DFT results

formula & space group & system & theory & remark & highest Γ-point phonon frequency [cm^-1] \\
\hline
BeAg2GeS4 & I-4 & +3.38% shear strain between [110] and [001] & r²SCAN & without LO-TO splitting & 518 \\
Ti$_2$AgAl$_3$ & Cmmm & (010) plane strained biaxially by -1.5% & EAM (force field) & doubtful: it relaxed to a cell whose proportions differ from the given one's by over 8%; without LO-TO splitting & 283 \\
ordered Cs$_{0.5}$K$_{0.5}$H & R3m & - & optB88-vdW & without LO-TO splitting & 775 \\
Na$_2$Ba$_2$BiSb & P$\bar{4}$m2 & - & GGA-PBEsol & without LO-TO splitting & 146 \\
La2Al3C & Imm2 & - & PET-OMAD-S (machine-learned potential) & without LO-TO splitting & 625 \\
MgCeSn & I4/mmm & - & HSE06 & doubtful; without LO-TO splitting & 224 \\
NaBiHf$_2$O$_6$ & Imm2 & -2% [001] uniaxial strain & HISS+SOC & without LO-TO splitting & 831 \\
CoNi$_4$ & Immm & - & MACE-MPA-0 (machine-learned potential) & without LO-TO splitting & 251 \\